First-principles data

r2SCAN, against HSE06's band edges gives the F_i defect in CaGeO3 perovskite (space group Pnma, no. 62) a donor energy level below the bottom of the conduction band of 1.25 eV, an acceptor transition level relative to the valence band maximum of 2.63 eV and an ionization energy of the deepest defect level, measured from the nearer band edge of 1.25 eV. r2SCAN predicts that Ca6ZrO8 (space group Cmc2_1, no. 36) has a G-modulus of 58 GPa and a modulus of elasticity in tension of 144 GPa. PBEsol gives MgCu2Si2 (space group I4/mmm, no. 139) a mass density of 4.67 g/cm^3, an energy relative to competing phases of 62 meV atom⁻¹ and a density of states at the Fermi energy of 0.32 per eV per atom. r2SCAN predicts that the (011) surface of MnP-type PdGe (space group Pnma) has an Ead of C using r²SCAN of 4.08 eV, a ΔE_CH3* (r2SCAN) of 0.20 eV and a r²SCAN adsorption energy difference ΔE_C − ΔE_CH3 of 3.88 eV. r2SCAN predicts that SnSb2Te4 (space group R-3m) has a calculated minimum direct energy gap of 0.54 eV and a calculated band gap with SOC of 0.23 eV. r2SCAN gives ordered TiGe0.5Si1.5 (space group C222_1, no. 20) a mass density of 4.84 g/cm^3, an energy relative to competing phases of 65 meV atom⁻¹, a cohesive energy (E_coh) of 5.02 eV atom⁻¹ and a density of states at the Fermi energy of 0.36 per eV per atom. r2SCAN gives the V_Mg^{0} defect in Mg2Ir5BeB2 (space group P4/mbm, no. 127) (Mg-rich conditions) an E_form of 3.14 eV. r2SCAN predicts that NaW5ReAsTe7 (space group P1, no. 1) has a G-modulus of 18 GPa and a modulus of elasticity in tension of 48 GPa. HSE06 gives RuRhAs2 (space group Pmc21) an E_form of -0.62 eV atom⁻¹. r2SCAN gives LiYH4 (space group Pban) a mass density of 2.54 g/cm^3, an energy relative to competing phases of 90 meV atom⁻¹ and a cohesive energy (E_coh) of 3.05 eV atom⁻¹. r2SCAN+rVV10 predicts that InGaS3 (space group P3c1, no. 158) has a magnetic moment per atom of 0.00 μB per atom. HSE06 with spin-orbit coupling gives chalcopyrite-type BeSiP2 an offset of the lowest direct bandgap above the fundamental bandgap (HSE06 hybrid functional with spin–orbit interaction) of 0.00 eV and a HSE06 energy gap without minus with spin-orbit interaction of 0.02 eV. r2SCAN predicts that Ti4Co9Al3 (space group I4/mmm, no. 139) has an E_form of -0.48 eV atom⁻¹. r2SCAN+rVV10 gives LaTa2O6 (space group C2/m, no. 12) a magnetic moment per atom of 0.00 μB per atom. r2SCAN gives MgIrZn (space group Imma, no. 74) (remark: the magnetic order is undecided) a largest local moment of 0.18 μ_B, a saturation magnetic polarisation Js of 0.00 T, a spin polarization ratio at the Fermi energy (absolute value) of 0.00 % and an E(lowest non-FM order) − E(FM) of -1 meV per magnetic atom. r2SCAN gives NaIrCdH6 (space group F-43m) an E_form of -0.10 eV atom⁻¹. r2SCAN predicts that Y17Zr2N21 (space group P4/mmm) has an atomic volume of 14.7 Å^3/atom. r2SCAN+rVV10 gives Ti4PdZn (space group P4/mmm, no. 123) a mass density of 6.35 g/cm^3, an energy relative to competing phases of -5 meV atom⁻¹, a cohesive energy (E_coh) of 4.62 eV atom⁻¹ and a density of states at the Fermi energy of 0.70 per eV per atom. r2SCAN+rVV10 predicts that the V_Bi^{0} defect in La4Au2Bi (space group I-42d, no. 122) (Bi-rich conditions) has an E_form of 3.07 eV. r2SCAN+rVV10 predicts that BeSnAsP (space group I2_12_12_1, no. 24) has a magnetic moment per atom of 0.00 μB per atom. r2SCAN predicts that the (100) surface of WIr (space group Pmma) has a surface formation energy of 2.90 J/m2. r2SCAN gives the (011) face of Ca2ZrO4 (space group Pmc2_1, no. 26) a surface formation energy of 1.26 J/m2. r2SCAN predicts that Ca9Ge2S8 (space group Cm, no. 8) has a magnetic moment per atom of 0.00 μB per atom. r2SCAN+U predicts that Rh2WO6 (space group P4_2/mnm, no. 136) has a G-modulus of 91 GPa and a modulus of elasticity in tension of 243 GPa. r2SCAN gives KBa3Ir6O19 (space group R3) an atomic volume of 14.5 Å^3/atom. r2SCAN gives the (210) face of NiIr3Si2 (space group P-4m2, no. 115) (spin-paired calculation) a surface formation energy of 2.28 J/m2. r2SCAN gives Mo2Ge2C (space group P63/mmc) an atomic volume of 14.7 Å^3/atom. r2SCAN+U gives Li2FeO2 (space group Immm, no. 71) an atomic volume of 10.2 Å^3/atom. r2SCAN gives Rb2Sc6S9 (space group P-31m, no. 162) a G-modulus of 24 GPa and a modulus of elasticity in tension of 59 GPa. r2SCAN predicts that CrIr3 (space group Pm-3m, no. 221) has a bulk modulus B0 of 315 GPa. HSE06 with spin-orbit coupling gives SrCdGe (space group Pnma, no. 62) a HSE06 energy gap without minus with spin-orbit interaction of 0.00 eV. r2SCAN+rVV10 predicts that BaTeSe (space group Cc, no. 9) has a magnetic moment per atom of 0.00 μB per atom.